[LDA] TiPo (P63/mmc), (10-10)-oriented surface, 6.5 Å thick film: density of states within about 0.2 eV of the Fermi level = 1.183 states/eV per atom
[r2SCAN+D3(BJ)] SnIrSc (P-62m), (10-10)-oriented surface, 19.5 Å thick film: density of states within about 0.2 eV of the Fermi level = 0.515 states/eV per atom
[r2SCAN] CuNiY (Pmma), (100)-oriented surface, 10.0 Å thick film (remark: doubtful): density of states within about 0.2 eV of the Fermi level = 0.672 states/eV per atom
[HSE06] SnTe2 (tin ditelluride) (P-3m1), (10-11)-oriented surface, 9.3 Å thick film: density of states within about 0.2 eV of the Fermi level = 0.666 states/eV per atom
[LDA] ZrSc2YSb2 (I4mm), (100)-oriented surface, 8.3 Å thick film: density of states within about 0.2 eV of the Fermi level = 1.287 states/eV per atom
[r2SCAN] W4Nb (C2/m), (100)-oriented surface, 13.0 Å thick film: density of states within about 0.2 eV of the Fermi level = 0.568 states/eV per atom
[PBEsol] VO (vanadium(II) oxide) (P4/nmm), (001)-oriented surface, 13.4 Å thick film: density of states within about 0.2 eV of the Fermi level = 0.875 states/eV per atom, spin polarisation near the Fermi level = 26.11 %
[rMS-RPBEl] ZrIrAs (P-6m2): density of states within about 0.2 eV of the Fermi level = 0.210 states/eV per atom, mean Fermi velocity = 4.499 10⁵ m/s
[PBEsol] AlB2-type thorium disilicide, (10-11)-oriented surface, 10.7 Å thick film (remark: doubtful): density of states within about 0.2 eV of the Fermi level = 0.685 states/eV per atom
[r2SCAN] Ti2NiAl3 (P63/mmc), (10-10) surface, 13.2 Å film: density of states within about 0.2 eV of the Fermi level = 0.536 states/eV per atom, spin polarisation near the Fermi level = -22.79 %, largest spin moment on one atom = 1.108 μB
[HISS+SOC] Rh3Ir2 (P21/m): density of states within about 0.2 eV of the Fermi level = 0.779 states/eV per atom
[r2SCAN+SOC] Rh6Nb7 (R-3m), (10-11)-oriented surface, 8.9 Å thick film: density of states within about 0.2 eV of the Fermi level = 1.110 states/eV per atom